DFT results

Compound & Case & Theory & Remark & Energy referenced to the polar Pca21 film [meV per formula unit] \\
\hline
Pca2₁ HfO$_{2}$ with 6.25% Sn on the cation sites & epitaxial constraint: polar phase (001), biaxial strain -2%, orientation of lowest energy for this phase, 1 SQS, Hf$_{30}$Sn$_{2}$O$_{64}$ & HSE06 on r²SCAN+rVV10 geometries & not checked against measurements & -33.6 \\
polar orthorhombic Hf$_{0.5}$Zr$_{0.5}$O$_{2}$ (space group 29) with cation-site Sr at 3.12% and compensating O vacancies on 1.56% of the O sublattice & epitaxial constraint: polar phase (111), biaxial strain -1%, orientation of lowest energy for this phase, 1 SQS, Zr$_{16}$Hf$_{15}$SrO$_{63}$ & HSE06 on r²SCAN+rVV10 geometries & not checked against measurements & 0.0 \\
tetragonal (P42/nmc) ZrO2 with La on 6.25% of the cation sites and Ta on 6.25% of the cation sites & clamped to the polar phase's (001) plane at +2% biaxial strain, in its own lowest orientation, one quasi-random Zr28La2Ta2O64 cell & HSE06 on r²SCAN+rVV10 geometries & the same calculation in r2SCAN+rVV10 missed its lab check; the tetragonal cell is distorted, and is tetragonal only on average & 0.1 \\
polar orthorhombic HfO$_{2}$ (space group 29) with cation-site Lu at 6.25% and compensating O vacancies on 1.56% of the O sublattice & epitaxial constraint: polar phase (001), biaxial strain 0%, orientation of lowest energy for this phase, 1 SQS, Hf$_{30}$Lu$_{2}$O$_{63}$ & r²SCAN+rVV10 & not checked against measurements & 0.0 \\
tetragonal (P42/nmc) HfO2 with Ti on 12.5% of the cation sites & clamped to the polar phase's (001) plane at +2% biaxial strain, in its own lowest orientation, one quasi-random Hf28Ti4O64 cell & DFT-LDA & the same calculation in r2SCAN+rVV10 missed its lab check; the tetragonal cell is distorted, and is tetragonal only on average & 18.4 \\
polar orthorhombic HfO$_{2}$ (space group 29) with cation-site La at 6.25% and compensating O vacancies on 1.56% of the O sublattice & epitaxial constraint: polar phase (001), biaxial strain +1%, orientation of lowest energy for this phase, 1 SQS, Hf$_{30}$La$_{2}$O$_{63}$ & DFT-LDA & not checked against measurements & -5.5 \\
antipolar orthorhombic (Pbca) Hf0.5Zr0.5O2 with Y on 12.5% of the cation sites and compensating vacancies on 3.12% of the O sites & clamped to the polar phase's (111) plane at -2% biaxial strain, in its own lowest orientation, one quasi-random Hf14Zr14Y4O62 cell & HSE06 on r²SCAN+rVV10 geometries & not checked against measurements & 7.8 \\
antipolar orthorhombic (Pbca) ZrO2 with Ba on 6.25% of the cation sites and compensating vacancies on 3.12% of the O sites & clamped to the polar phase's (111) plane at 0% biaxial strain, in its own lowest orientation, one quasi-random Zr30Ba2O62 cell & HSE06 on r²SCAN+rVV10 geometries & not checked against measurements & -17.1 \\